formula, case, method, remark, (+1/0) charge transition level above the VBM of Si0.75Ge0.25 [eV]
interstitial O near the interface of SiO2 on Si0.75Ge0.25(001) strained to Si, "1.9 Å into amorphous SiO2 from interface 1, bonded to 1 Ge + 2 Si at charge +1 and to 2 Si at charge -2", r2SCAN meta-GGA, one site in one model; one charge is only metastable; its depth differs with its charge; the same calculation in HSE06 missed its lab check, -1.72